DFT results

Compound & Case & Functional & Remark & Result \\
\hline
H-terminated Si(111) with one H per top-layer Si atom & etch step Cl2(g) → Cl (on a further Si) + Cl (on a further Si), with the surface's Si-Si and Si-Si parted (the first reaction of Cl2 near the Si-Si back bond of (*Si)SiCl3; once the site has reacted with 2 HCl), surface unit cell of 1.15 nm² & r²SCAN+rVV10 & not checked against measurements & pre-reaction adsorption energy, negative for a bound state -0.25 eV; product energy with respect to the separated reactants -0.84 eV \\
hydroxylated bixbyite In$_{2}$O$_{3}$(111) with 3.4×10¹⁴ cm⁻² bridging OH groups & reaction O-H* + HfCl4 → O-HfCl3* + HCl (first ligand exchange), surface cell area 1.78 nm² & rev-vdW-DF2//r²SCAN+rVV10 & not checked against measurements & adsorption energy prior to reaction, negative for binding -2.11 eV; best-site reaction energy including product desorption, from separated reactants to separated products (best of the sites found) -0.98 eV \\
clean Si(001)-(2×1) with a single subsurface Ga dopant atom just under the site & reaction SiH2Cl2(g) → SiHCl2* + H* (dissociative adsorption) at the two atoms of one dimer (bare Si and bare Si), surface cell area 2.36 nm² & r²SCAN+rVV10 & not checked against measurements & adsorption energy prior to reaction, negative for binding -0.36 eV; E$_{rxn}$ (product vs. separated reactants) -2.45 eV \\
alpha-cristobalite SiO$_{2}$ (101) surface, single silanol coverage 4.9 /nm² & reaction O-SiMe3* + [AlMe2(OiPr)]2 → O-Al2Me3(OiPr)2* + SiMe4 (inhibitor's displacement; following O-H* + SiMe3(NMe2) → O-SiMe3* + HNMe2; the grafted Si is bonded to one O of the surface), surface cell area 1.63 nm² & r²SCAN+rVV10 & not checked against measurements & adsorption energy prior to reaction, negative for binding -0.95 eV; ΔE$_{rxn}$ from the separated reactants to the separated products -0.99 eV; best-site reaction energy including product desorption, from separated reactants to separated products (best of the sites found) -1.07 eV; E$_{rxn}$ with the gaseous product still adsorbed, relative to the separated reactants -1.26 eV; desorption energy E$_{des}$ (gaseous product) 0.26 eV \\
hydroxylated monoclinic HfO$_{2}$(-111) surface with terminal and bridging OH densities of 2.3 and 2.3 nm⁻², respectively & reaction Ru(chd)(CO)3 → Ru(chd)(CO)2* + CO (neutral ligand's displacement; chd = 1,3-cyclohexadiene), surface cell area 1.31 nm² & HSE06-D3(BJ)//r²SCAN+rVV10 & not checked against measurements & adsorption energy prior to reaction, negative for binding -1.02 eV; ΔE$_{rxn}$ from the separated reactants to the separated products 0.22 eV; best-site reaction energy including product desorption, from separated reactants to separated products (best of the sites found) 0.08 eV; E$_{rxn}$ with the gaseous product still adsorbed, relative to the separated reactants -0.02 eV; desorption energy E$_{des}$ (gaseous product) 0.24 eV \\
otherwise H-passivated Ge(110) surface & reaction GeH4(g) → GeH3* + H* (dissociative adsorption) at two bonded surface atoms (bare Ge and bare Ge), surface cell area 1.36 nm² & rev-vdW-DF2//r²SCAN+rVV10 & not checked against measurements & adsorption energy prior to reaction, negative for binding -0.26 eV; E$_{rxn}$ (product vs. separated reactants) -1.35 eV \\
HfF4(100) & ligand transfer F* + Hhfac → hfac* + HF, which hands hfac to a top Hf atom (originally bonded to 6 F), 1.52 nm² cell & rev-vdW-DF2//r²SCAN+rVV10 & not checked against measurements & pre-reaction adsorption energy, negative for a bound state -1.11 eV; ΔE$_{rxn}$ (separated reactants → separated products) -0.45 eV; energy change from the separated reactants to the products as adsorbed, desorption not included -0.84 eV; desorption energy of the product molecule 0.39 eV \\
TiN(111), with a full layer of NH in the places of the next N & reaction N-H* + Hf(NMe2)4 → N-Hf(NMe2)3* + HNMe2 (first ligand exchange), surface cell area 0.93 nm² & RPBE//r²SCAN+rVV10 & not checked against measurements & adsorption energy prior to reaction, negative for binding 0.79 eV; ΔE$_{rxn}$ from the separated reactants to the separated products 1.15 eV; best-site reaction energy including product desorption, from separated reactants to separated products (best of the sites found) 0.61 eV; E$_{rxn}$ with the gaseous product still adsorbed, relative to the separated reactants 2.58 eV \\
amorphous InGaZnO$_{4}$ with an OH coverage of 6.9 nm⁻² & etch step *Ga + *OH + HBr(g) → *Ga-Br + H2O(g) (HBr turning OH into H2O, with its Br going to Ga), surface unit cell of 1.16 nm² & HSE06-D3(BJ)//r²SCAN+rVV10 & not checked against measurements; one patch of a glass that a learned potential made; the surface is metastable, as it has a lower form & pre-reaction adsorption energy, negative for a bound state -0.50 eV; ΔE$_{rxn}$ (separated reactants → separated products) -1.04 eV; energy change from the separated reactants to the products as adsorbed, desorption not included -1.71 eV; desorption energy of the product molecule 0.67 eV \\
otherwise H-terminated Si(001)-(2×1) & reaction SiH2Cl2(g) → SiH2Cl* + Cl* (dissociative adsorption; SiH2Cl goes to the C atom and Cl to the Si atom) at the two atoms of one dimer (bare Si and bare C), surface cell area 2.36 nm² & rev-vdW-DF2//r²SCAN+rVV10 & not checked against measurements & adsorption energy prior to reaction, negative for binding -0.40 eV; E$_{rxn}$ (product vs. separated reactants) -2.17 eV \\
beta-ZrF$_{4}$ (100) & ligand transfer F* + AlCl(CH3)2 → CH3* + AlFCl(CH3), which hands CH3 to a top Zr atom (originally bonded to 6 F), surface unit cell of 1.54 nm² & RPBE//r²SCAN+rVV10 & not checked against measurements & pre-reaction adsorption energy, negative for a bound state -0.39 eV; ΔE$_{rxn}$ (separated reactants → separated products) 0.61 eV; energy change from the separated reactants to the products as adsorbed, desorption not included -0.04 eV; desorption energy of the product molecule 0.66 eV \\
α-AlF$_{3}$(01-12) plus one AlF$_{3}$ unit & ligand transfer F* + SiCl(CH3)3 → Cl* + SiF(CH3)3, which hands Cl to the added Al atom (originally bonded to 5 F), surface unit cell of 1.92 nm² & HSE06-D3(BJ)//r²SCAN+rVV10 & not checked against measurements & pre-reaction adsorption energy, negative for a bound state -1.09 eV; ΔE$_{rxn}$ (separated reactants → separated products) -0.08 eV; energy change from the separated reactants to the products as adsorbed, desorption not included -0.68 eV; desorption energy of the product molecule 0.61 eV \\